Calculated properties

At the r²SCAN level, ordered Mg₀.₇₅Cd₀.₂₅S₀.₂₅Se₀.₂₅Te₀.₅ [Cm, #8] shows a shortest Mg–X distance (X in the first shell) of 2.480 Å and a first-shell Mg bond distance (max.) of 2.766 Å.
At the r²SCAN level, KMgCuSe₂ [P2/c, #13] shows a shortest Mg–X distance (X in the first shell) of 2.608 Å and a first-shell Mg bond distance (max.) of 2.614 Å.
According to HSE, MgBe2SeS2 [Cc] has a shortest Mg–X distance (X in the first shell) of 2.405 Å and a first-shell Mg bond distance (max.) of 2.529 Å.
At the r²SCAN level, Mg2HfO4 [C2/m] shows a shortest Mg–X distance (X in the first shell) of 1.956 Å and a first-shell Mg bond distance (max.) of 2.022 Å.
According to GGA-PBEsol, Mg₂ScPd₂ [C2/m, #12] has a shortest Mg–X distance (X in the first shell) of 2.720 Å and a first-shell Mg bond distance (max.) of 3.376 Å.
At the r²SCAN level, RbNaMgO₂ [C2/c, #15] shows a shortest Mg–X distance (X in the first shell) of 1.981 Å and a first-shell Mg bond distance (max.) of 2.009 Å.
According to r²SCAN, ordered MgHfAs₀.₅P₁.₅ [Pm, #6] has a shortest Mg–X distance (X in the first shell) of 2.667 Å and a first-shell Mg bond distance (max.) of 2.721 Å.